Calculated properties

formula & case & theory & remark & net Mo deposition per ALD cycle at 100 °C [atoms/nm²] & net Si deposition per ALD cycle at 100 °C [atoms/nm²] & net Mo deposition per ALD cycle at 200 °C [atoms/nm²] & net Si deposition per ALD cycle at 200 °C [atoms/nm²] \\
\hline
thermal ALD of MoSi2 on Si-terminated tetragonal MoSi2(112) from MoH2Cp2, then SiH4, then H2 & doses: 10 Pa for 2 s then 100 Pa for 10 s then 100 Pa for 10 s, with 5 s purges & a mean-field microkinetic model on optB88-vdW//rev-vdW-DF2 (worse than guessing on published processes) & this model missed its lab check; growth from the precursor alone may be false; the model has no sink for the precursor's carbon, so any that stays limits growth; saturation is unsure, as dense layers rebuild the surface; no growth of MoSi2; that may be false, as this functional puts deposition too far uphill & 0.00 & 0.00 & 0.00 & 0.00 \\